At the DFT-r2SCAN level, Ag6 Al1 Y2 (#12) shows a ΔEf of -0.24 eV per atom. At the DFT-r2SCAN level, Ag2FeV3O10 (Pm) shows a largest atomic spin magnetic moment of 3.970 μ_B. At the DFT-r2SCAN level, antiperovskite Sr3GeO (#62) (at 4 GPa) (remark: doubtful: the k-mesh, or the interpolation on it, may be too coarse) shows an optical reflectance for 589 nm light of 35.65 %, a refractive index at a wavelength of 589 nm of 3.617 and a k at 589 nm of 1.081. According to SevenNet-l3i5 (machine-learned potential), LiSr2AuO4 (P4/mmm) (remark: without LO-TO splitting) has an ω_max(Γ) of 571 1/cm. According to DFT-HSE06, Ir3 Mo1 Si5 (#156) has a volume of 15.6 A^3/atom. At the MEAM (force field) level, Cu1 Pt5 (#189) shows a volume of 14.7 A^3/atom. At the MACE-MPA-0 (machine-learned potential) level, Pd1 Rh1 Ti6 (#200) shows a G_Hill of 34.67 GPa, a Young's modulus (Voigt–Reuss–Hill average) of 96.30 GPa, a C11 of 178.8 GPa, a C12 of 127.1 GPa, a C44 of 42.19 GPa and a Poisson's ratio (Voigt–Reuss–Hill average) of 0.389. At the DFT-r2SCAN level, Nb1 Ru2 V3 (#123) shows a C33 of 365.2 GPa, a C44 of 55.00 GPa, a Poisson's ratio (Voigt–Reuss–Hill average) of 0.371, an aggregate compressional wave velocity VP of 6.061 km s⁻¹, a polycrystalline transverse sound velocity of 2.746 km s⁻¹ and a θD from the mean sound velocity of 381.8 K. According to GW (G₀W₀@r²SCAN), O12 Tl6 W1 (#148) has a calculated minimum vertical band gap of 1.057 eV. At the r²SCAN+rVV10 level, C10H10Au2Cl2N2Se2 (#2) shows a hole effective mass mh* harmonically averaged over directions of 3.169 m0. As measured, unstrained In4Se3 (Pnnm) has a band gap of 0.65 eV. According to DFT-PBEsol, In4Se3 (Pnnm) (+3.6% shear strain between [010] and [001]) has a calculated electronic band gap of 0.00 eV. At the Stillinger-Weber (force field) level, ordered Cd0.4Zn0.6S0.6Se0.4 (#160) (+2.4% uniaxial strain along [0001]) shows a volume of 23.3 A^3/atom.